DFT results

* lone Nb in HfO2, 5 nm on 3.8 nm of SiO2: HSE06 E_b 0.000 eV